DFT results

With HSE, we obtain for La5Cd2Sn (I4/mcm) a calculated electronic band gap of 0.0 eV. Calculations on ZnPtSr2 (R3m) with GGA-PBEsol yield a wavenumber of the lowest-lying optical phonon at the Brillouin zone centre (negative if imaginary) of 76.39 cm⁻¹. With HSE, we obtain for Na3Ba3Sb2Bi (P-62m) a calculated electronic band gap of 1.2 eV. Calculations on W6TaHf2 (C2/m) with HSE yield a calculated electronic band gap of 0.0 eV.